Computed values

Within GAM, GaAl₄PAs₄ (010) in No. 8 (8.0 Å film) is found to have an ionization potential of 5.25 eV.